Calculated properties

Compound	Space group	Functional	Result
BiCr3(BO3)4	R32	r²SCAN+U	average phonon frequency of the Bi atoms 99 1/cm; average phonon frequency of the Cr atoms 323 1/cm; average phonon frequency of the B atoms 890 1/cm; average phonon frequency of the O atoms 520 1/cm
BaAg₂GeTe₃Se	P1	r²SCAN+rVV10	average phonon frequency ⟨ω⟩ 102 1/cm; Debye temperature θ_D from the average phonon frequency 196 K; largest gap in the vibrational density of states (VDOS) 47 1/cm; ZPE 19.0 meV/atom; specific heat c_v at 298 K 0.219 J g⁻¹ K⁻¹
BaWTeO₅F₂	P2₁/c	r2SCAN	average phonon frequency of the Ba atoms 84 1/cm; average phonon frequency of the W atoms 193 1/cm; average phonon frequency of the Te atoms 187 1/cm; average phonon frequency of the O atoms 451 1/cm; average phonon frequency of the F atoms 270 1/cm
Ca3Fe2N4	Imm2	r2SCAN	average phonon frequency of the Ca atoms 199 1/cm; average phonon frequency of the Fe atoms 285 1/cm; average phonon frequency of the N atoms 455 1/cm
BaYTe₂F	P4/mmm	r²SCAN+rVV10	average phonon frequency of the Ba atoms 59 1/cm; average phonon frequency of the Y atoms 161 1/cm; average phonon frequency of the Te atoms 88 1/cm; average phonon frequency of the F atoms 232 1/cm
SrMgB₂O₅	P2₁/c	r2SCAN	average phonon frequency of the Sr atoms 136 1/cm; average phonon frequency of the Mg atoms 347 1/cm; average phonon frequency of the B atoms 909 1/cm; average phonon frequency of the O atoms 505 1/cm
Cu₂FeSiS₄	I4̄2m	r2SCAN	average phonon frequency of the Cu atoms 122 1/cm; average phonon frequency of the Fe atoms 168 1/cm; average phonon frequency of the Si atoms 374 1/cm; average phonon frequency of the S atoms 284 1/cm
Mn₂CoSn	Imm2	r2SCAN	average phonon frequency of the Mn atoms 177 1/cm; average phonon frequency of the Co atoms 151 1/cm; average phonon frequency of the Sn atoms 137 1/cm
SrPt₂O₆	P3̄1m	r2SCAN	average phonon frequency ⟨ω⟩ 354 1/cm; Debye temperature θ_D from the average phonon frequency 680 K; largest gap in the vibrational density of states (VDOS) 141 1/cm; ZPE 65.9 meV/atom; specific heat c_v at 298 K 0.297 J g⁻¹ K⁻¹
CaZrSi₂O₇	C2	r2SCAN	average phonon frequency of the Ca atoms 215 1/cm; average phonon frequency of the Zr atoms 233 1/cm; average phonon frequency of the Si atoms 589 1/cm; average phonon frequency of the O atoms 492 1/cm
TiNiGe	Pnma	r2SCAN	average phonon frequency ⟨ω⟩ 213 1/cm; Debye temperature θ_D from the average phonon frequency 408 K; largest gap in the vibrational density of states (VDOS) 0 1/cm; ZPE 39.6 meV/atom; specific heat c_v at 298 K 0.380 J g⁻¹ K⁻¹
Ca₁₂Be₁₇O₂₉	F4̄3m	r2SCAN	average phonon frequency of the Ca atoms 236 1/cm; average phonon frequency of the Be atoms 683 1/cm; average phonon frequency of the O atoms 464 1/cm